Simulation summary

monoclinic Se6 Sn2 V1 (C2/m) (+3% uniaxial strain along [010], other dimensions held) was studied in r2SCAN+D3(BJ), where its computed VBM–CBM gap equals 0.00 eV. cubic Al1 Co1 Rh1 Zn1 (F-43m) was studied in HSE06 hybrid DFT, where its computed VBM–CBM gap equals 0.00 eV.